Simulation summary

With HISS, we obtain for a (010) film of Nb3WMo2 (approximately 8 Å in thickness, {100}-oriented in the parent tetragonal frame, rhenium in place of the outermost molybdenum) an E_vac − E_F of 3.7 eV. With GGA-PBEsol, we obtain for the (11-20) BaRhZn2 surface (R3m, rhombohedral) (8.7 Å thick layer) an E_vac − E_F of 3.1 eV. With optPBE-vdW, we obtain for a (10-10) film of Pd2Te3 (t ≈ 11 Å, outermost Te atoms replaced with S) an E_vac − E_F of 5.6 eV. Calculations on a sheet of ScCl (R-3m, rhombohedral) (1-layer-thick film) with rev-vdW-DF2 yield an E_vac − E_F of 4.6 eV. Calculations on the (001) NbAu2 surface (Cmcm, orthorhombic) (12.0 Å thick layer) with rev-vdW-DF2 yield an E_vac − E_F of 5.1 eV. Calculations on a (110) film of ZrAg4 (about 14 Å thick ({210} on the underlying cubic axes), with Zn for the outermost Ag) with r²SCAN yield an E_vac − E_F of 4.5 eV. Calculations on the (001) Ti3CuAl2 surface (P2/m, monoclinic) (6.8 Å thick layer) with GGA-PBEsol yield an E_vac − E_F of 4.3 eV. With r²SCAN, we obtain for the (11-20) BaSrPtGe surface (R3m, rhombohedral) (6.6 Å thick layer) an E_vac − E_F of 2.7 eV. Calculations on the (100) surface of YGa4 (Imma) (4.4 Å film) with GGA-PBEsol yield an E_vac − E_F of 3.8 eV. Calculations on a (100) film of NbPt6Ni2 (thickness t ≈ 11 Å (ordered-cell indices)) with MS-B86bl yield an E_vac − E_F of 5.0 eV. With r²SCAN, we obtain for the (010) YPt2In surface (P2_1/m, monoclinic) (8.7 Å thick layer) an E_vac − E_F of 4.1 eV. With GGA-PBEsol, we obtain for the (10-10) surface of La3PdSn3Ge2 (P-62m) (13.2 Å film) an E_vac − E_F of 2.7 eV. Calculations on the (10-10) MgSn5 surface (P-62m, hexagonal) (19.7 Å thick layer) with GGA-PBEsol yield an E_vac − E_F of 4.1 eV. With HSE12s, we obtain for the (100) V5Mo7 surface (C2/m, monoclinic) (19.4 Å thick layer) an E_vac − E_F of 4.6 eV. Calculations on the (001) ScMnGe surface (P4/nmm, tetragonal) (13.4 Å thick layer) with HSE03 (remark: doubtful) yield an E_vac − E_F of 2.9 eV. Calculations on the (110) La5Ag3 surface (P4/mmm, tetragonal) (10.6 Å thick layer) with HSE yield an E_vac − E_F of 2.9 eV.